Computed values

| Compound | System | Functional | Remark | Result |
|---|---|---|---|---|
| atomic H adsorbed on Si-terminated NiSi2(111) precovered with 13.0 Ni per nm² | 1.15 nm² cell | rev-vdW-DF2 | - | net charge of the adsorbed species by Bader analysis -0.21 e; work function change upon adsorption, ΔΦ -0.03 eV; highest adsorbate normal-mode frequency (harmonic approximation) 1296 1/cm |
| SiH2I2 adsorbed on the silicon-terminated (112) face of tetragonal WSi2 already covered with 12.9 oxygen atoms per square nanometer | supercell area of 1.24 nm² | rev-vdW-DF2 | the surface itself rearranges; it may split as it lands; may include a further rebuilding of the surface | net charge of the adsorbed species by Bader analysis 0.22 e; work function change upon adsorption, ΔΦ -0.88 eV; highest adsorbate normal-mode frequency (harmonic approximation) 2215 1/cm |
| O_ad on Cp/Mo(321) with a Cp surface density of 2.4 nm⁻² | supercell area of 1.67 nm² | rev-vdW-DF2 | the layer has a lower arrangement that the search missed | net charge of the adsorbed species by Bader analysis -1.09 e; work function change upon adsorption, ΔΦ 0.01 eV; highest adsorbate normal-mode frequency (harmonic approximation) 513 1/cm |
| SiCl4 adsorbed on Si-terminated Mo3Si(110) precovered with 8.9 Si per nm² | 1.35 nm² cell | rev-vdW-DF2 | - | net charge of the adsorbed species by Bader analysis -0.05 e; work function change upon adsorption, ΔΦ -0.06 eV; highest adsorbate normal-mode frequency (harmonic approximation) 593 1/cm |
| ZrCl4/SrO-terminated tetragonal SrTiO3(001) (clean) | adsorbed without dissociation, 0.83/nm² | r2SCAN+rVV10 | the real surface's reconstruction is left out; a bond of the surface opens | net charge of the adsorbed species by Bader partitioning -0.47 e; ΔE_vac on adsorption 1.94 eV |
| BCl3 adsorbed on diamond(111), with one H on each top C atom | coverage 1.14 per nm², intact | r2SCAN+rVV10 | - | net charge of the adsorbed species by Bader partitioning -0.01 e; ΔE_vac on adsorption -0.03 eV |
| Rh(C2H4) adsorbed on the mixed aluminum/rhodium-terminated (110) face of RhAl already covered with 5.9 AlCl species per square nanometer | supercell area of 1.01 nm² | rev-vdW-DF2 | an adsorbed state may be short-lived | net charge of the adsorbed species by Bader analysis -1.82 e; work function change upon adsorption, ΔΦ -0.15 eV; highest adsorbate normal-mode frequency (harmonic approximation) 3130 1/cm |
| Ru(acac)3* on Ru(10-15) with 5.9 Al* per nm² | 1.69 nm² cell, acac: acetylacetonate | rev-vdW-DF2 | - | net charge of the adsorbed species by Bader analysis -1.54 e; work function change upon adsorption, ΔΦ -0.90 eV; highest adsorbate normal-mode frequency (harmonic approximation) 3114 1/cm |
| C2H6 on aminated m-HfO2(001) with 3.8 nm⁻² of bridging NH2 and 3.8 nm⁻² of bridging OH | adsorbed without dissociation, 0.95/nm² | r2SCAN+rVV10 | the surface is metastable, as it has a lower form | net charge of the adsorbed species by Bader partitioning -0.01 e; ΔE_vac on adsorption -0.06 eV |
| SiH2I adsorbed on Si-terminated MnP-type RhSi(011) (axes b < a < c) precovered with 10.1 F per nm² | 1.58 nm² cell | rev-vdW-DF2 | the surface itself rearranges; the layer rearranges into a lower form than its reference; the layer has a lower arrangement that the search missed; may include a further rebuilding of the surface | net charge of the adsorbed species by Bader analysis 0.47 e; work function change upon adsorption, ΔΦ -0.33 eV; highest adsorbate normal-mode frequency (harmonic approximation) 1980 1/cm |
| Ir(MeCp)(cod) adsorbed on Ir(111) precovered with 5.6 CO per nm² | 1.61 nm² cell, cod: 1,5-cyclooctadiene | rev-vdW-DF2 | - | net charge of the adsorbed species by Bader analysis 0.50 e; work function change upon adsorption, ΔΦ -1.48 eV; highest adsorbate normal-mode frequency (harmonic approximation) 3155 1/cm |
| SiH3SiH2 adsorbed on Ru/Si-terminated CsCl-type RuSi(110) precovered with 14.4 Si per nm² | 0.97 nm² cell | rev-vdW-DF2 | the surface itself rearranges | net charge of the adsorbed species by Bader analysis -0.02 e; work function change upon adsorption, ΔΦ 0.12 eV; highest adsorbate normal-mode frequency (harmonic approximation) 2147 1/cm |